Calculated properties

| Crystal | Case | Method | Remark | Second-moment width √M2 of the full In, Ga and H ESR hyperfine envelope [mT] | RMS field spread σB of the whole In, Ga and H EPR hyperfine pattern about its center of gravity (largest single-nucleus contribution excluded) [mT] | Unpaired-spin participation ratio relative to the cell size (about 170 atoms) |
|---|---|---|---|---|---|---|
| amorphous InGaZnO4 | O vacancy (charge +1; the missing O was bonded to 1 In, 1 Ga and 1 Zn; nearest metals Ga at 1.9 Å, Zn at 2.3 Å, In at 2.5 Å, Zn at 3.2 Å and In at 3.4 Å) | LAK on r2SCAN geometries | not checked against measurements; a learned potential made the glass; it may ionize in a larger cell; this form is never the stable one in HSE06 | 86.6 | 38.5 | 0.045 |